Calculated properties

At the PBEsol ΔSCF on r2SCAN+rVV10 geometries level, a Mo atom (bonded to 6 F, and to O of the surface) of intact adsorbed MoF6 on fluorinated monoclinic HfO2(001), with 7.6 bridging F per nm² (coverage 0.95 per nm²) (remark: not checked against measurements; one of several forms of this termination; the surface is metastable, as it has a lower form; partly dissociated, with a bond stretched by over 18%; at best metastable, as a reacted form is lower; less sure, as electrons probably drifted into a level that the hole pulls down; less sure for a transition metal in a compound) shows a Mo 3d5/2 binding energy shift relative to Mo bonded to 6 F in gas-phase MoF6 of -2.48 eV.

At the HSE06 ΔSCF on r2SCAN+rVV10 geometries level, a Mo atom (in ClMoO2; bonded to 2 O and Cl, and to 2 O of the surface) of the adsorbed product of the step O-H* + MoO2Cl2 → O-MoO2Cl* + HCl on hydroxylated (001) face of anatase-phase TiO2 bearing 4.7 terminal OH groups per square nanometer (surface coverage 0.78 nm⁻²) (remark: not checked against measurements; the real surface's full reconstruction is left out; the product may have lower forms; less sure, as electrons probably drifted into a level that the hole pulls down; less sure for a transition metal in a compound) shows a Mo 3d5/2 core-level shift relative to Mo bonded to 2 O and 2 Cl in gas-phase MoO2Cl2 of -1.12 eV.

At the RPBE ΔSCF on r2SCAN+rVV10 geometries level, a Mo atom (bonded to 4 N) of intact adsorbed Mo(NtBu)2(NMe2)2 on bare Cu(111) (coverage 0.67 per nm²) (remark: not checked against measurements; less sure for a transition metal in a compound) shows a core-level Mo 3d5/2 binding-energy shift (relative to Mo bonded to 4 N in gaseous Mo(NtBu)2(NMe2)2, after adding the adsorbate-free surface's work function) of -0.59 eV.

According to r2SCAN ΔSCF on r2SCAN+rVV10 geometries, a Mo atom (bonded to 6 C, and to Pd of the surface) of intact adsorbed Mo(CO)6 on bare Pd(111) (coverage 0.95 per nm²) (remark: not checked against measurements; at best metastable, as a reacted form is lower; less sure for a transition metal in a compound) has a vacuum-referenced Mo 3d5/2 binding-energy shift from Mo bonded to 6 C in gas-phase molybdenum hexacarbonyl (using the adsorbate-free surface's work function) of -1.76 eV, an initial-state part of the Mo 3d5/2 shift (relative to Mo bonded to 6 C in gaseous hexacarbonylmolybdenum, after adding the adsorbate-free surface's work function) of 0.77 eV and a final-state (screening) part of the Mo 3d5/2 shift (relative to Mo bonded to 6 C in gaseous hexacarbonylmolybdenum, after adding the adsorbate-free surface's work function) of -2.53 eV.

At the r2SCAN ΔSCF on r2SCAN+rVV10 geometries level, a Mo atom (bonded to 6 F, and to O of the surface) of intact adsorbed MoF6 on hydroxylated hexagonal La2O3(0001) with a surface OH concentration of 10.0 × 10¹⁴ cm⁻² (surface coverage 0.83 nm⁻²) (remark: not checked against measurements; one of several forms of this termination; the surface is metastable, as it has a lower form; a bond of the surface opens; a little less sure, as it converged slowly; less sure for a transition metal in a compound) shows a Mo 3d5/2 binding energy shift relative to Mo bonded to 6 F in gas-phase MoF6 of -6.17 eV and a final-state effect on the Mo 3d5/2 core-electron binding energy shift from Mo bonded to 6 F in gaseous MoF6 of -2.80 eV.

According to PBEsol ΔSCF on r2SCAN+rVV10 geometries, a Mo atom (in C4MoO4; bonded to 4 C, and to 2 Ti of the surface) of reacted Mo(CO)6 (split into C4MoO4 (on Ti), C (on Ti), O (on Ti) and CO (on Ti)) on clean Ti(0001) (surface coverage 0.84 nm⁻²) (remark: not checked against measurements; other products may be lower; less sure for a transition metal in a compound) has a vacuum-referenced Mo 3d5/2 binding-energy shift from Mo bonded to 6 C in gas-phase molybdenum hexacarbonyl (using the adsorbate-free surface's work function) of -2.51 eV.

At the PBEsol ΔSCF on r2SCAN+rVV10 geometries level, a Mo atom (in F4Mo; bonded to 4 F, and to 2 Ta of the surface) of reacted MoF6 (split into F4Mo (on Ta) and 2 × F (on Ta)) on clean Ta(110) (surface coverage 0.81 nm⁻²) (remark: not checked against measurements; other products may be lower; less sure for a transition metal in a compound) shows a work-function-corrected Mo 3d5/2 binding energy shift vs. Mo with 6 bonded F neighbours in MoF6 vapour (Φ of the adsorbate-free surface added) of -9.80 eV.

At the HSE06 ΔSCF on r2SCAN+rVV10 geometries level, a Mo atom (bonded to 6 F, and to As of the surface) of intact adsorbed MoF6 on bare GaAs(110) (coverage 0.74 per nm²) (remark: not checked against measurements; less sure, as electrons probably drifted into a level that the hole pulls down; functionals disagree widely; less sure for a transition metal in a compound) shows a Mo 3d5/2 binding energy shift relative to Mo bonded to 6 F in gas-phase MoF6 of -6.42 eV.